First-principles data

1. AlB6N7 in C2, neutral N monovacancy (V_N) (site 3 of 4), supercell size: 56 atoms: DFT-PBEsol net spin moment of the cell 1 μB, largest spin moment on one atom 0.085 μB
2. Ru3HfC in R-3m: DFT-r2SCAN lattice constant a 5.740 Å, lattice constant c 7.033 Å, density 12.26 g/cm³, mean distance to the nearest neighbour 2.198 Å, mean distance from Hf to its 12 nearest neighbours 2.870 Å